Computed values

1. α-cristobalite SiO2(101) with 4.9 single silanols per nm², surface O atom (bonded to H and Si, and to W of the adsorbate; donating an H bond to O; 0.1 Å below the adsorbate-free surface's top heavy atom) beside the adsorbed product of the step O-WCl4* + AlHMe2 → O-WHCl3* + AlMe2Cl (earlier: WCl5 binds at O-H and loses Cl as HCl), coverage 0.61 per nm²: r2SCAN+rVV10 (remark: the product may have lower forms) O–H bond length 0.97 Å, O–Si bond length 1.66 Å, oxygen–tungsten bond distance to the adsorbate 2.52 Å, H···A contact length of the donated hydrogen bond (A = O) 2.17 Å